As on Si's site near the interface of SiO2 on Si0.75Ge0.25(001) strained to Si, 3.5 Å deep in Si0.75Ge0.25, measured from interface 1 by HISS (remark: one site in one model; shallow levels aren't counted) => stable charge across the gap of Si0.75Ge0.25 1 e